(11-20)-oriented trigonal Cd3 Mg1 S1 Te3 surface in P3m1, No. 156, 4.5 Å thick / mBEEF / EA: 3.3 eV
CaMgP2Se6, neutral Mg-on-Se antisite in a sheet, 30-atom cell / HISS (remark: doubtful) / EA: 4.3 eV
(0 1 0)-oriented monoclinic Ag1 Cd2 Ga1 Se4 surface in Cm, No. 8, 8.4 Å thick / HSE03 / EA: 4.1 eV
P1 S4 Sc1, lead incorporated on the scandium sublattice (Pb_Sc) in a sheet, site fraction 1/6 / DFT-LDA / EA: 6.3 eV
Ga6 Se1 Te5, mercury incorporated on the gallium sublattice (Hg_Ga) (site 2 of 6) in a sheet, site fraction 1/18 / mBEEF (remark: doubtful) / EA: 5.2 eV
(1 0 0)-oriented orthorhombic AgAlO2 surface, 10.7 Å thick / HISS+SOC / EA: 3.8 eV
(0 1 0)-oriented orthorhombic F3 Gd1 surface in Pnma, No. 62, 10.4 Å thick / hybrid DFT (HSE06) / EA: 1.5 eV
(0 0 1)-oriented beta-PbO2 surface in P4_2/mnm, No. 136, 3.4 Å thick / optPBE-vdW / EA: 6.9 eV
CdHgTe2 in Pnma, (001) surface, 18.0 Å film / DFT-LDA / EA: 4.4 eV
rhombohedral Mn3 Pt1 S8 in R-3m, No. 166, 2D form, 2-layer stack / HISS / EA: 5.8 eV
(1 0 0)-oriented tetragonal Ag2 Be1 S4 Sn1 surface in I-42m, No. 121, 5.2 Å thick / hybrid DFT (HSE06) / EA: 4.4 eV
Ca1 F6 Ti1, (001)-oriented film, thickness ~8 Å, Br replacing the outermost F atoms / HSE12s / EA: 4.4 eV